Computed values

Within binary-encounter-Bethe (BEB) theory on G0W0 levels//ωB97X-D3(BJ), gaseous V(iPr)Cl3 (name: trichloro(isopropyl)vanadium) (remark: not checked against measurements) is found to have a total electron impact ionisation cross-section at 10 eV of 0.0280 Å², a total electron impact ionisation cross-section at 12 eV of 0.361 Å², a total electron impact ionisation cross-section at 15 eV of 2.94 Å², a total electron impact ionisation cross-section at 20 eV of 8.24 Å², a total electron impact ionisation cross-section at 30 eV of 15.5 Å² and a total electron impact ionisation cross-section at 50 eV of 21.3 Å². gaseous SiClI2 (name: chlorodiiodosilyl radical) was studied in binary-encounter-Bethe (BEB) theory on G0W0 levels//ωB97X-D3(BJ) (remark: not checked against measurements), where its total electron impact ionisation cross-section at 10 eV equals 0.201 Å², its total electron impact ionisation cross-section at 12 eV equals 1.67 Å², its total electron impact ionisation cross-section at 15 eV equals 4.83 Å², its total electron impact ionisation cross-section at 20 eV equals 9.38 Å², its total electron impact ionisation cross-section at 30 eV equals 14.6 Å² and its total electron impact ionisation cross-section at 50 eV equals 17.6 Å². gaseous GaMe2(dmp) (name: (3-dimethylaminopropyl)dimethylgallium) was studied in binary-encounter-Bethe (BEB) theory on G0W0 levels//ωB97X-D3(BJ) (remark: not checked against measurements), where its total electron impact ionisation cross-section at 10 eV equals 0.408 Å², its total electron impact ionisation cross-section at 12 eV equals 1.30 Å², its total electron impact ionisation cross-section at 15 eV equals 4.08 Å², its total electron impact ionisation cross-section at 20 eV equals 10.0 Å², its total electron impact ionisation cross-section at 30 eV equals 18.7 Å² and its total electron impact ionisation cross-section at 50 eV equals 25.5 Å². Within binary-encounter-Bethe (BEB) theory on G0W0 levels//ωB97X-D3(BJ), gaseous AlMe2I (name: iododimethylaluminium) (remark: not checked against measurements) is found to have a total electron impact ionisation cross-section at 10 eV of 0.0954 Å², a total electron impact ionisation cross-section at 12 eV of 1.28 Å², a total electron impact ionisation cross-section at 15 eV of 3.52 Å², a total electron impact ionisation cross-section at 20 eV of 7.40 Å², a total electron impact ionisation cross-section at 30 eV of 12.1 Å² and a total electron impact ionisation cross-section at 50 eV of 15.1 Å². Within binary-encounter-Bethe (BEB) theory on G0W0 levels//ωB97X-D3(BJ), gaseous SiCl3(NEtMe) (name: trichloro(ethylmethylamino)silane) (remark: not checked against measurements) is found to have a total electron impact ionisation cross-section at 10 eV of 0.0779 Å², a total electron impact ionisation cross-section at 12 eV of 0.386 Å², a total electron impact ionisation cross-section at 15 eV of 2.74 Å², a total electron impact ionisation cross-section at 20 eV of 8.29 Å², a total electron impact ionisation cross-section at 30 eV of 16.2 Å² and a total electron impact ionisation cross-section at 50 eV of 22.5 Å². gaseous Ru(allyl)2(CO)2 (name: bis(allyl)dicarbonylruthenium) was studied in binary-encounter-Bethe (BEB) theory on G0W0 levels//ωB97X-D3(BJ) (remark: not checked against measurements), where its total electron impact ionisation cross-section at 10 eV equals 0.795 Å², its total electron impact ionisation cross-section at 12 eV equals 2.29 Å², its total electron impact ionisation cross-section at 15 eV equals 5.05 Å², its total electron impact ionisation cross-section at 20 eV equals 11.0 Å², its total electron impact ionisation cross-section at 30 eV equals 20.0 Å² and its total electron impact ionisation cross-section at 50 eV equals 27.2 Å². gaseous Mo(tBu)Cl5 (name: (tert-butyl)pentachloromolybdenum) was studied in binary-encounter-Bethe (BEB) theory on G0W0 levels//ωB97X-D3(BJ) (remark: not checked against measurements), where its total electron impact ionisation cross-section at 10 eV equals 0.0736 Å², its total electron impact ionisation cross-section at 12 eV equals 1.30 Å², its total electron impact ionisation cross-section at 15 eV equals 5.59 Å², its total electron impact ionisation cross-section at 20 eV equals 14.0 Å², its total electron impact ionisation cross-section at 30 eV equals 25.1 Å² and its total electron impact ionisation cross-section at 50 eV equals 33.6 Å². gaseous GeCl2(NMe3) (name: dichloro(trimethylamine)germanium) was studied in binary-encounter-Bethe (BEB) theory on G0W0 levels//ωB97X-D3(BJ) (remark: not checked against measurements), where its total electron impact ionisation cross-section at 10 eV equals 0.226 Å², its total electron impact ionisation cross-section at 12 eV equals 1.21 Å², its total electron impact ionisation cross-section at 15 eV equals 3.90 Å², its total electron impact ionisation cross-section at 20 eV equals 9.00 Å², its total electron impact ionisation cross-section at 30 eV equals 16.1 Å² and its total electron impact ionisation cross-section at 50 eV equals 21.5 Å².